Simulation summary

When C26H34Br2N2 (space group P-1, #2) is calculated with r2SCAN+rVV10, the band gap pressure coefficient is -57.9 meV/GPa, the theoretical V(dE_g/dV) is 0.60 eV, the theoretical dE_g^dir/d ln V is 0.45 eV and the bulk modulus (K) is 10.3 GPa.

When Ni5O8 (space group Imm2, #44) is calculated with r2SCAN+U, the band gap pressure coefficient is 3.3 meV/GPa, the theoretical V(dE_g/dV) is -0.50 eV, the theoretical dE_g^dir/d ln V is -1.16 eV, the d ln M/d ln V is 1.03 and the bulk modulus (K) is 152 GPa.

We ran r²SCAN on Tl2Zr3OF12 (space group R-3m, #166) and found that its band gap pressure coefficient is -18.6 meV/GPa, its theoretical V(dE_g/dV) is 1.15 eV, its theoretical dE_g^dir/d ln V is 1.32 eV and its bulk modulus (K) is 61.8 GPa.

When C13H14O5 (space group P21) is calculated with r2SCAN+rVV10, the band gap pressure coefficient is -104 meV/GPa, the theoretical V(dE_g/dV) is 1.46 eV, the theoretical dE_g^dir/d ln V is 1.15 eV and the bulk modulus (K) is 14.0 GPa.

We ran r²SCAN on Ca2WN3 (space group P-1, #2) and found that its band gap pressure coefficient is -2.9 meV/GPa, its theoretical V(dE_g/dV) is 0.25 eV, its theoretical dE_g^dir/d ln V is 0.47 eV and its bulk modulus (K) is 87.7 GPa.

We ran r2SCAN+rVV10 on FeSn3Te (space group Pm-3m, #221) and found that its band gap pressure coefficient is -33.1 meV/GPa, its theoretical V(dE_g/dV) is 2.62 eV, its theoretical dE_g^dir/d ln V is -0.61 eV and its bulk modulus (K) is 79.2 GPa.

We ran r2SCAN+rVV10 on Ca2PI (space group R-3m, #166) and found that its band gap pressure coefficient is -74.7 meV/GPa, its theoretical V(dE_g/dV) is 2.83 eV, its theoretical dE_g^dir/d ln V is 2.47 eV and its bulk modulus (K) is 37.9 GPa.

When K3GdSi2O7 (space group P6_3/mcm, #193) is calculated with r²SCAN, the band gap pressure coefficient is 26.0 meV/GPa, the theoretical V(dE_g/dV) is -2.41 eV, the theoretical dE_g^dir/d ln V is -2.32 eV, the d ln M/d ln V is 0.02 and the bulk modulus (K) is 92.6 GPa.

Experimentally, Al2O3 (phase not stated) has a bulk modulus of 263 GPa. When Al2O3 (space group Pna2_1, #33) is calculated with r²SCAN, the band gap pressure coefficient is 43.5 meV/GPa, the theoretical V(dE_g/dV) is -9.69 eV, the theoretical dE_g^dir/d ln V is -9.69 eV and the bulk modulus (K) is 222 GPa.

We ran r2SCAN+rVV10 on antiperovskite Sr3SbN (space group Pm-3m) and found that its band gap pressure coefficient is -40.3 meV/GPa, its theoretical V(dE_g/dV) is 2.09 eV, its theoretical dE_g^dir/d ln V is 2.09 eV and its bulk modulus (K) is 51.9 GPa.

When Sr3MoN4 (space group Pmn2_1, #31) is calculated with r²SCAN, the band gap pressure coefficient is 31.6 meV/GPa, the theoretical V(dE_g/dV) is -2.32 eV and the bulk modulus (K) is 73.3 GPa.

When orthorhombic Al2W3O12 is calculated with r²SCAN, the band gap pressure coefficient is 30.5 meV/GPa, the theoretical V(dE_g/dV) is -1.61 eV and the bulk modulus (K) is 52.9 GPa.

We ran r²SCAN on Pr4B4O11F2 (space group C2/c, #15) (remark: 4f levels left out) and found that its band gap pressure coefficient is 27.7 meV/GPa, its theoretical V(dE_g/dV) is -4.09 eV, its theoretical dE_g^dir/d ln V is -3.99 eV and its bulk modulus (K) is 148 GPa.

When C22H32N4O4 (space group P-1) is calculated with r2SCAN+rVV10, the band gap pressure coefficient is 16.1 meV/GPa, the theoretical V(dE_g/dV) is -0.18 eV, the theoretical dE_g^dir/d ln V is -0.33 eV and the bulk modulus (K) is 11.0 GPa.

We ran r2SCAN+U on CaV4O10 (space group Pmm2, #25) and found that its band gap pressure coefficient is -27.4 meV/GPa, its theoretical V(dE_g/dV) is 1.14 eV, its theoretical dE_g^dir/d ln V is 1.00 eV, its d ln M/d ln V is 0.22 and its bulk modulus (K) is 41.7 GPa.

When Sr4CrTaO8 (space group Cmmm) is calculated with r2SCAN+U, the band gap pressure coefficient is -5.1 meV/GPa, the theoretical V(dE_g/dV) is 0.70 eV, the theoretical dE_g^dir/d ln V is 0.65 eV, the d ln M/d ln V is 0.17 and the bulk modulus (K) is 137 GPa.